Simulation summary

* intermetallic Hf2Ag (107) surface in I4/mmm: DFT (r2SCAN) surface energy 1.8 J/m²
* intermetallic Ti4TaV (010) surface in C2/m: DFT (r2SCAN) surface energy 2.1 J/m²
* Mn4Fe2Ga3 in I4/mmm, (105) surface: DFT (r2SCAN) surface energy 1.4 J/m²
* intermetallic PtGa (111) surface in P4/mmm: DFT (r2SCAN) surface energy 0.5 J/m²
* Mg4TeO7 (100) surface in F-43m: DFT (r2SCAN) (remark: may be polar) surface energy 0.8 J/m²
* zirconium titanium oxide ZrTi2O6 in P-31m, (2-1-12) surface: DFT (r2SCAN) surface energy 1.1 J/m²
* copper mercury indium selenide CuHg2InSe4 in I-42m, (101) surface: DFT (r2SCAN) surface energy 0.3 J/m²
* TiNiSb in F-43m, (111) surface: DFT (r2SCAN) surface energy 1.2 J/m²
* lanthanum gold oxide LaAuO3 in C2/m, (111) surface: DFT (r2SCAN) surface energy 0.6 J/m²
* CsTaP2O8 (001) surface in C2/m: DFT (r2SCAN) surface energy 0.2 J/m²
* praseodymium magnesium germanide PrMgGe in P4/nmm, (111) surface: DFT (r2SCAN) surface energy 0.8 J/m²
* Cr7Sr8TeO32 (011) surface in P1, no spin: DFT (r2SCAN) surface energy 0.4 J/m²
* Sc8As4Se3 in C2/m, (20-1) surface: DFT (r2SCAN) surface energy 0.7 J/m²
* B2 ZnTi (100) surface: DFT (r2SCAN) surface energy 2.2 J/m²
* Re4InC14O14I3 (01-1) surface in P-1: r2SCAN+rVV10 (remark: perhaps lowered by a distortion) surface energy 0.1 J/m²
* potassium cadmium antimonide KCd2Sb2 in P4/nmm, (113) surface: r2SCAN+rVV10 surface energy 0.5 J/m²
* γ-In2Se3 (11-20) surface in P61: r2SCAN+rVV10 surface energy 0.5 J/m²
* InZnON (20-21) surface in P3m1: r2SCAN+rVV10 surface energy 1.5 J/m²
* lithium cadmium indium selenide LiCdInSe3 in Cm, (010) surface: r2SCAN+rVV10 surface energy 0.5 J/m²
* Hf4BN2 (130) surface in Cmcm: DFT-PBEsol surface energy 2.1 J/m²
* Ti5VRh6 in P4/mmm, (100) surface: DFT (r2SCAN) surface energy 2.1 J/m²
* lanthanum zirconium oxide La3ZrO in Pm-3m, (110) surface: r2SCAN+rVV10 (remark: perhaps lowered by a distortion) surface energy 1.2 J/m²
* strontium tungsten nitride Sr3WN4 in Pmn21, (110) surface: DFT (r2SCAN) surface energy 0.7 J/m²
* intermetallic MgCu3Au4 (116) surface in I4/mmm: DFT (r2SCAN) surface energy 1.1 J/m²
* ZrTi2S in P42/n, (120) surface: DFT (r2SCAN) surface energy 1.7 J/m²
* Zr3ON (11-1) surface in C2/m: DFT (r2SCAN) surface energy 1.7 J/m²
* WNdBaNaO6 (210) surface in F-43m: DFT (r2SCAN) surface energy 0.9 J/m²
* intermetallic NiAuBi2 (11-20) surface in P-3m1, no spin: r2SCAN+rVV10 surface energy 0.9 J/m²
* Cs2SiS3 (110) surface in C2/m: r2SCAN+rVV10 (remark: perhaps lowered by a distortion) surface energy 0.3 J/m²
* lutetium iron boride LuFe4B in P6/mmm, (10-11) surface: DFT (r2SCAN) surface energy 2.4 J/m²
* Ti10GeSb6 (11-20) surface in P-31m: DFT (r2SCAN) surface energy 1.2 J/m²
* aluminum zirconium nitride AlZr3N2 in P63/mmc, (10-11) surface: r2SCAN+rVV10 surface energy 2.1 J/m²